{"compound": "orthorhombic Mn2RuPd6", "space_group": "No. 69", "method": "PBEsol+DMFT", "largest paramagnetic-state d-shell local moment at long times [μB]": 3.790, "largest instantaneous d-electron local moment [μB]": 3.917}
{"compound": "trigonal ordered CrS1.5Se0.5", "space_group": "No. 156", "system": "+1% biaxial strain parallel to (0001)", "method": "PBEsol+DMFT", "largest paramagnetic-state d-shell local moment at long times [μB]": 0.136, "largest instantaneous d-electron local moment [μB]": 1.965}
{"compound": "monoclinic Pd3Pt3Ge8", "space_group": "No. 6", "system": "ordering with Pm symmetry, 75% of pairs unlike", "method": "PBEsol+DMFT", "largest paramagnetic-state d-shell local moment at long times [μB]": 0.022, "largest instantaneous d-electron local moment [μB]": 0.781, "m*/m_band": 1.007}
{"compound": "monoclinic MnAu8Cu2", "space_group": "No. 12", "method": "PBEsol+DMFT", "largest paramagnetic-state d-shell local moment at long times [μB]": 3.900, "largest instantaneous d-electron local moment [μB]": 3.980}
{"compound": "rhombohedral PtNi3S6", "space_group": "No. 148", "system": "ordering with R-3 symmetry, 12% of pairs unlike", "method": "PBEsol+DMFT", "largest paramagnetic-state d-shell local moment at long times [μB]": 0.235, "largest instantaneous d-electron local moment [μB]": 1.129, "m*/m_band": 1.322}
{"compound": "Sc2NiIn8", "space_group": "P4/mmm", "method": "PBEsol+DMFT", "largest paramagnetic-state d-shell local moment at long times [μB]": 0.037, "largest instantaneous d-electron local moment [μB]": 0.954, "m*/m_band": 1.038}
{"compound": "orthorhombic Li4FeP2", "space_group": "No. 71", "method": "PBEsol+DMFT", "largest paramagnetic-state d-shell local moment at long times [μB]": 3.875, "largest instantaneous d-electron local moment [μB]": 3.927}
{"compound": "orthorhombic FePtNi3", "space_group": "No. 44", "method": "PBEsol+DMFT", "largest paramagnetic-state d-shell local moment at long times [μB]": 2.499, "largest instantaneous d-electron local moment [μB]": 2.751}
{"compound": "tetragonal ZrRhAl5", "space_group": "No. 123", "method": "PBEsol+DMFT", "largest paramagnetic-state d-shell local moment at long times [μB]": 0.000, "largest instantaneous d-electron local moment [μB]": 1.075, "m*/m_band": 1.007}
{"compound": "rhombohedral MnPd2Al4", "space_group": "No. 166", "method": "PBEsol+DMFT", "largest paramagnetic-state d-shell local moment at long times [μB]": 2.113, "largest instantaneous d-electron local moment [μB]": 2.663}
{"compound": "orthorhombic Co4Ni", "space_group": "No. 71", "system": "+1.6% biaxial strain parallel to (100)", "method": "PBEsol+DMFT", "largest paramagnetic-state d-shell local moment at long times [μB]": 0.976, "largest instantaneous d-electron local moment [μB]": 1.674, "m*/m_band": 2.517}
{"compound": "orthorhombic Ni3Co3Ga2", "space_group": "No. 47", "method": "PBEsol+DMFT", "largest paramagnetic-state d-shell local moment at long times [μB]": 0.919, "largest instantaneous d-electron local moment [μB]": 1.610, "m*/m_band": 2.286}
{"compound": "tetragonal ordered CoRuGe0.5Si0.5", "space_group": "No. 99", "system": "using the Co2Ni2GeSi cell parameters", "method": "PBEsol+DMFT", "largest paramagnetic-state d-shell local moment at long times [μB]": 0.227, "largest instantaneous d-electron local moment [μB]": 1.498, "m*/m_band": 1.309}
{"compound": "trigonal BaMoWO6", "space_group": "No. 162", "method": "PBEsol+DMFT", "largest paramagnetic-state d-shell local moment at long times [μB]": 1.113, "largest instantaneous d-electron local moment [μB]": 1.893, "m*/m_band": 1.735}
{"compound": "rhombohedral HfV2C2", "space_group": "No. 166", "method": "PBEsol+DMFT", "largest paramagnetic-state d-shell local moment at long times [μB]": 0.120, "largest instantaneous d-electron local moment [μB]": 1.750, "m*/m_band": 1.187}
{"compound": "hexagonal CaCo5", "space_group": "No. 191", "system": "applied [11-20]–[1-100] shear of +2.4%", "method": "PBEsol+DMFT", "largest paramagnetic-state d-shell local moment at long times [μB]": 0.928, "largest instantaneous d-electron local moment [μB]": 1.597, "m*/m_band": 2.633}
{"compound": "orthorhombic Co3Si", "space_group": "No. 63", "method": "PBEsol+DMFT", "largest paramagnetic-state d-shell local moment at long times [μB]": 0.866, "largest instantaneous d-electron local moment [μB]": 1.608, "m*/m_band": 2.039}
{"compound": "orthorhombic Ag3VSe4", "space_group": "No. 44", "method": "PBEsol+DMFT", "largest paramagnetic-state d-shell local moment at long times [μB]": 0.567, "largest instantaneous d-electron local moment [μB]": 1.878, "m*/m_band": 1.802}
{"compound": "tetragonal Mg7MnO8", "space_group": "No. 123", "system": "under uniaxial strain of +1% in the [110] direction", "method": "PBEsol+DMFT", "largest paramagnetic-state d-shell local moment at long times [μB]": 4.818, "largest instantaneous d-electron local moment [μB]": 4.836}
{"compound": "monoclinic Mn3IrRhSe8", "space_group": "No. 8", "system": "pressurized to 4 GPa", "method": "PBEsol+DMFT", "remark": "not the ground state", "largest paramagnetic-state d-shell local moment at long times [μB]": 3.577, "largest instantaneous d-electron local moment [μB]": 3.740}
{"compound": "VFe8", "space_group": "I4/mmm", "system": "-0.75% biaxial strain in the (001) plane", "method": "PBEsol+DMFT", "largest paramagnetic-state d-shell local moment at long times [μB]": 1.622, "largest instantaneous d-electron local moment [μB]": 2.261}
{"compound": "orthorhombic PdPt5B2", "space_group": "No. 71", "method": "PBEsol+DMFT", "largest paramagnetic-state d-shell local moment at long times [μB]": 0.033, "largest instantaneous d-electron local moment [μB]": 0.738, "m*/m_band": 1.014}
{"compound": "tetragonal Ru4FeAl3", "space_group": "No. 123", "system": "under uniaxial strain of -2.25% in the [001] direction", "method": "PBEsol+DMFT", "largest paramagnetic-state d-shell local moment at long times [μB]": 2.302, "largest instantaneous d-electron local moment [μB]": 2.621, "m*/m_band": 1.638}
{"compound": "trigonal TaNbInB", "space_group": "No. 164", "method": "PBEsol+DMFT", "largest paramagnetic-state d-shell local moment at long times [μB]": 0.000, "largest instantaneous d-electron local moment [μB]": 1.705, "m*/m_band": 1.040}
{"compound": "rhombohedral RuCo3Ag", "space_group": "No. 160", "system": "pressurized to 8 GPa", "method": "PBEsol+DMFT", "largest paramagnetic-state d-shell local moment at long times [μB]": 1.054, "largest instantaneous d-electron local moment [μB]": 1.692, "m*/m_band": 2.419}
{"compound": "monoclinic MnRh2SeO8", "space_group": "No. 10", "system": "using the MnRh2TeO8 cell parameters", "method": "PBEsol+DMFT", "largest paramagnetic-state d-shell local moment at long times [μB]": 2.882, "largest instantaneous d-electron local moment [μB]": 3.099}
{"compound": "orthorhombic Sc2ZrNiCu2Al3", "space_group": "No. 38", "method": "PBEsol+DMFT", "largest paramagnetic-state d-shell local moment at long times [μB]": 0.028, "largest instantaneous d-electron local moment [μB]": 0.970, "m*/m_band": 1.020}
{"compound": "Y6FeBi2", "space_group": "P-62m", "method": "PBEsol+DMFT", "largest paramagnetic-state d-shell local moment at long times [μB]": 0.489, "largest instantaneous d-electron local moment [μB]": 1.934, "m*/m_band": 1.125}
{"compound": "GdMnRuSi2", "space_group": "I-4m2", "method": "PBEsol+DMFT", "largest paramagnetic-state d-shell local moment at long times [μB]": 2.488, "largest instantaneous d-electron local moment [μB]": 2.904}
{"compound": "hexagonal ZrNbC2", "space_group": "No. 187", "system": "pressurized to 5 GPa", "method": "PBEsol+DMFT", "largest paramagnetic-state d-shell local moment at long times [μB]": 0.064, "largest instantaneous d-electron local moment [μB]": 1.654, "m*/m_band": 1.029}
{"compound": "Ta2NbAl5", "space_group": "I4/mmm", "method": "PBEsol+DMFT", "largest paramagnetic-state d-shell local moment at long times [μB]": 0.100, "largest instantaneous d-electron local moment [μB]": 1.720, "m*/m_band": 1.039}
{"compound": "tetragonal MgScTi4Co6", "space_group": "No. 139", "system": "pressurized to 10 GPa", "method": "PBEsol+DMFT", "largest paramagnetic-state d-shell local moment at long times [μB]": 0.297, "largest instantaneous d-electron local moment [μB]": 1.617, "m*/m_band": 1.399}